diffusion of the interstitial C along the Σ5 (310)[001] symmetric tilt grain boundary in fluorite CoSi2 by RPBE (remark: not checked against measurements; the defect's lowest form includes an antisite, and might come apart; some host atoms leave their sites in the lowest form) => segregation energy from the same defect in bulk CoSi2 (negative if bound) -1.20 eV